Computed values

freestanding (111)-oriented cubic Fm-3m ZrO2 thin film with a thickness of 5 cation layers, after adsorption of 1 HF per 45 Å² on each of the two surfaces by r²SCAN+rVV10 (remark: not checked against measurements; the film left that phase as it relaxed, and what it became depends on the search) => surface excess energy per unit area relative to the parent crystal and gaseous HF at 0 K, averaged over both sides 0.333 J/m2, energy with respect to the bulk monoclinic (P21/c) phase and isolated HF at 0 K 231.0 meV per cation
free-standing α-PbO2-type (Pbcn) TiO2(001) slab with 2 cation layers, hkl relative to a 4.5 Å × 5.5 Å × 4.9 Å cell, unpassivated by r²SCAN on r²SCAN+rVV10 geometries (remark: not checked against measurements; the film left that phase as it relaxed, and what it became depends on the search) => surface excess energy per unit area relative to the parent crystal, averaged over both sides 0.951 J/m2
slab model of the orthorhombic Pca21 Hf0.5Zr0.5O2 (101) surface (free-standing, 8 cation layers), P ∥ c, alternating Hf/Zr planes, 1 HF(ads)/37 Å² on each face by LDA on r²SCAN+rVV10 geometries (remark: not checked against measurements; includes the effect of the field from its faces' net charge; it may have no barrier to the lower form; only metastable) => surface excess energy per unit area relative to the parent crystal and gaseous HF at 0 K, averaged over both sides 0.757 J/m2, energy with respect to the bulk monoclinic (P21/c) phase and isolated HF at 0 K 260.8 meV per cation
a free-standing (111) film of 3 cation layers cut from polar orthorhombic (Pca21) HfO2, polar axis c, with 4 × (O replaced by 2 F) on each face per 45 Å² cell by r²SCAN+rVV10 (remark: not checked against measurements; includes the effect of the field from its faces' net charge; it may have no barrier to the lower form; only metastable) => excess energy normalised to surface area, averaged over both sides, taking the crystal and free HF and H2O at 0 K as zero -0.845 J/m2, E − E_ref (ref.: bulk monoclinic P21/c with isolated HF and H2O at 0 K) -349.9 meV per cation, reaction energy ΔE_r of the pristine film with HF, releasing H2O, per O replaced by 2 F (negative if favourable) -1.769 eV, E − E_min (E_min: lowest energy found for this film) 88 meV per cation